DFT results

formula, symmetry, method, remark, bulk modulus B0 [GPa]
Sr₂BaCd₃Pb₂Te₈, No. 12, SevenNet-l3i5 (machine-learned potential), -, 35
Si2S, P21/m, rev-vdW-DF2, doubtful: it relaxed to a cell whose proportions differ from the given one's by over 8%, 39
MgScCu₄, No. 216, PET-MAD-S 1.6 (machine-learned potential), -, 92
Sn₅Te₇, No. 164, LDA, -, 44